Simulation summary

RPBE predicts that Si-doped Al Σ5 (310)[001] symmetric tilt grain boundary (fcc) (areal solute density 1/1.01 nm⁻²) (remark: the same calculation in r2SCAN missed its lab check) has a solute binding energy at the most stable site relative to a substitutional site in bulk Al, negative if bound of -0.21 eV.